First-principles data

Crystal, Space group, System, Theory, Remark, Result
Ag2AuBi, "Cmcm, #63", -, DFT-r2SCAN, -, ε2 at 0.5 eV excluding the intraband (Drude) term 68; ε2 at 0.75 eV excluding the intraband (Drude) term 58; ε2 at 1 eV excluding the intraband (Drude) term 43; ε2 at 1.25 eV excluding the intraband (Drude) term 39; ε2 at 1.5 eV excluding the intraband (Drude) term 30; ε2 at 2 eV excluding the intraband (Drude) term 26
Fe2Ni6Ga, "C2/m, #12", -, DFT-r2SCAN, -, modulus of rigidity 82.8 GPa; tensile modulus 218 GPa; Poisson ratio 0.31; crystallographic density Dx 8.85 g/cm³; hydrostatic bulk modulus 195 GPa; universal elastic anisotropy (AU) 1.4
BaCu2P2Se6, "P-1, #2", -, r2SCAN + spin-orbit coupling, -, SOC-induced valence-band spin splitting 0.00 meV; valence-band spin-splitting strength αv 0.00 eV Å; conduction band spin-splitting energy 0.00 meV; spin-splitting parameter α of the conduction band 0.00 eV Å
Cs2HgNbBr6, R-3m, -, r2SCAN+rVV10, -, spin splitting between the valence band edges 0.93 eV; opposite-spin conduction band edge above the CBM 0.44 eV
AgIn4SnS8, "R3m, #160", -, DFT-r2SCAN, "metallic, and in good metals electrons carry most of the heat", "bulk-to-shear modulus ratio 3.54; longitudinal wave speed cL 4.43 km s⁻¹; transverse elastic wave velocity vt 2.01 km s⁻¹; average elastic wave velocity vm 2.26 km s⁻¹; ΘD 236 K; κL,min 0.58 W m-1 K-1"
NiB4O7, Cmcm, -, r2SCAN+U shifted to the HSE06 gap, -, index of refraction along a at a wavelength of 589 nm 1.75; index of refraction along b at a wavelength of 589 nm 1.75; nc(589 nm) 1.77
ordered Rb0.5Na0.5SH, "I4/m, #87", -, DFT-r2SCAN, -, average net Bader charge per Rb atom 0.82 e; average net Bader charge per Na atom 0.86 e; average net Bader charge per H atom -0.05 e; average net Bader charge per S atom -0.79 e
KLiIrBr6, "P-31c, #163", -, r2SCAN+rVV10, -, orbital-resolved DOS at EF for Ir 5d (eV⁻¹ per Ir atom) 1.65; orbital-resolved DOS at EF for Br 4p (eV⁻¹ per Br atom) 0.26
ScCrC2, P63/mmc, -, DFT-r2SCAN, -, max. atomic-sphere spin moment ms 1.20 Bohr magnetons
Mg3Pt2AuGa3, "P-62m, #189", -, DFT-r2SCAN, -, ε2 at 0.5 eV excluding the intraband (Drude) term 79; ε2 at 0.75 eV excluding the intraband (Drude) term 42; ε2 at 1 eV excluding the intraband (Drude) term 43; ε2 at 1.25 eV excluding the intraband (Drude) term 52; ε2 at 1.5 eV excluding the intraband (Drude) term 36; ε2 at 2 eV excluding the intraband (Drude) term 21
Hf3Co7Ni2, "R-3m, #166", -, DFT-r2SCAN, -, Hf 5d orbital occupancy per atom 3.2; barycentre of the filled part of the Hf 5d band referenced to the Fermi energy -2.82 eV; Co 3d orbital occupancy per atom 7.8; barycentre of the filled part of the Co 3d band referenced to the Fermi energy -2.61 eV; Ni 3d orbital occupancy per atom 8.8; barycentre of the filled part of the Ni 3d band referenced to the Fermi energy -2.15 eV
Y4CO3, "P2/c, #13", -, DFT-r2SCAN, -, first-neighbor distance r(Y–C) 2.37 Å; first-neighbor distance r(Y–O) 2.40 Å
Ti2V2Rh, "I4/mmm, #139", -, DFT-r2SCAN, -, formation energy from the elements -0.4 eV per atom
CsAuPaS3, "Cmcm, #63", -, r2SCAN+rVV10, -, magnetization M 0.0 μB per atom
Y2ZnCrO6, "P-1, #2", -, r2SCAN+U, -, Cr local moment 1.69 Bohr magnetons
K2AgAlH6, I4/mmm, -, DFT-r2SCAN, -, first-neighbor distance r(Al–H) 1.75 Å; first-neighbor distance r(Ag–H) 1.83 Å; first-neighbor distance r(K–H) 2.79 Å
Au3ZnSb2, "I4/mmm, #139", Mössbauer hyperfine parameters of 121Sb, DFT-r2SCAN, -, Sb Mössbauer shift δ (w.r.t. InSb) -1.57 mm/s; Sb quadrupole coupling constant 1.69 mm/s; electric field gradient (EFG) Vzz at antimony nuclei -3.86 ×10²¹ V/m²; EFG asymmetry parameter η at the Sb site 0.00
C19H15NO2S, "P-1, #2", -, DFT-HSE06, -, calculated lowest direct bandgap 2.93 eV; calculated fundamental gap including spin–orbit effects 2.93 eV
cubic indium zinc sulfide, "Fd-3m, #227", -, DFT-r2SCAN, -, second-order elastic constant C11 105 GPa; second-order elastic constant C12 65.2 GPa; second-order elastic constant C44 46.2 GPa
La3IrGa3Sn2, P-62m, -, DFT-r2SCAN, -, second-order elastic constant C11 85.9 GPa; second-order elastic constant C12 45.1 GPa; second-order elastic constant C13 43.0 GPa; second-order elastic constant C33 137 GPa; second-order elastic constant C44 57.5 GPa
Gd3Mg3CuGa2, "P-62m, #189", -, DFT-r2SCAN, -, density of states at the Fermi level 0.40 per eV per atom
Pt5ZnGe, "P4/mmm, #123", -, DFT-r2SCAN, -, orbital-resolved DOS at EF for Pt 5d (eV⁻¹ per Pt atom) 0.64; orbital-resolved DOS at EF for Zn 3d (eV⁻¹ per Zn atom) 0.017; orbital-resolved DOS at EF for Ge 4s (eV⁻¹ per Ge atom) 0.049; orbital-resolved DOS at EF for Ge 4p (eV⁻¹ per Ge atom) 0.33
Ti2TaCo3, Imma, -, DFT-r2SCAN, -, density of states at the Fermi level 0.60 per eV per atom
C14H18N6, P-1, -, r2SCAN+rVV10, -, E_hull 236 meV atom⁻¹; cohesive energy Ec 4.70 eV per atom; crystallographic density Dx 1.47 g/cm³
TiO(IO3)2, "Cmc21, #36", -, DFT-HSE06, -, calculated lowest direct bandgap 3.85 eV; calculated fundamental gap including spin–orbit effects 3.76 eV; calculated min. direct gap (incl. SOC) 3.76 eV
ScMgZrZn, F-43m, -, DFT-r2SCAN, -, magnetization M 0.0 μB per atom
MnCo6In5, "Cmmm, #65", -, DFT-r2SCAN, -, In 5p orbital occupancy per atom 2.5; barycentre of the filled part of the In 5p band referenced to the Fermi energy -3.88 eV
Sr2Pd2As, "C2/m, #12", -, r2SCAN+rVV10, -, ε2 at 3 eV excluding the intraband (Drude) term 7.1; ε2 at 5 eV excluding the intraband (Drude) term 4.4
Rb2Pb(CO3)2, "R-3m, #166", -, DFT-r2SCAN, -, average net Bader charge per Rb atom 0.88 e; average net Bader charge per Pb atom 1.54 e; average net Bader charge per C atom 2.33 e; average net Bader charge per O atom -1.33 e
C6H15ClN2O, "P21, #4", -, r2SCAN+rVV10, -, atomic volume 9 A^3/atom
CaY2Au3, "P4/mmm, #123", -, DFT-r2SCAN, -, orbital-resolved DOS at EF for Ca 3d (eV⁻¹ per Ca atom) 0.42; orbital-resolved DOS at EF for Y 4d (eV⁻¹ per Y atom) 0.76; orbital-resolved DOS at EF for Au 5d (eV⁻¹ per Au atom) 0.079
Fr3P2Cl9, "P-3m1, #164", -, r2SCAN+rVV10 shifted to the HSE06 gap, -, "E_onset (direct absorption, α = 1/μm) 2.95 eV; calculated absorption edge offset above Eg 0.09 eV; E_onset (direct absorption, α = 10/μm) 3.19 eV; direct-transition absorption coefficient α(589 nm) 0.00 per μm; theoretical maximum power conversion efficiency of a 0.5 μm thick solar cell from direct absorption 4.9 %"